[transition-state theory on HSE06-D3(BJ)//r2SCAN+rVV10] amorphous Si3N4, surface groups: 4.3 NH2/nm² + 4.3 NH/nm², reaction [C5H7O2]* + Mo(C6H6)2 → [C5H7O2]Mo(C6H6)* + C6H6 at a full inhibitor layer of acetylacetone (enol) (bound by Hacac + NH2* → C5H7O2* + NH3; 3.4 per nm²), 1.16 nm² cell, gas at 10 Pa (remark: not checked against measurements; its edge-sharing tetrahedra may be unusually reactive; one patch of a glass that a learned potential made; the slab has a lower form; with estimated vibrations): k_B T² d ln k_des/dT for the gaseous product at 250 °C = 0.45 eV, lg(k_des/s⁻¹) for gaseous product desorption, T = 250 °C = 12.0
[transition-state theory on optB88-vdW//r2SCAN+rVV10] amorphous SiO2 with 4.1 OH per nm², reaction [C4H9O3P]H* + Ru(EtCp)(dmpd) → [C4H9O3P]Ru(EtCp)* + Hdmpd (Ru(EtCp)(dmpd) = (2,4-dimethylpentadienyl)(ethylcyclopentadienyl)ruthenium) at a full inhibitor layer of butylphosphonic acid (bound by BuPO3H2 + OH* → PC4H10O3* + H2O; 3.4 per nm²), 1.45 nm² cell, gas at 10 Pa (remark: not checked against measurements; one patch of a glass that a learned potential made; the separated products may be too high; the slab has a lower form; with estimated vibrations): k_B T² d ln k_des/dT for the gaseous product at 250 °C = 1.69 eV, lg(k_des/s⁻¹) for gaseous product desorption, T = 250 °C = -2.1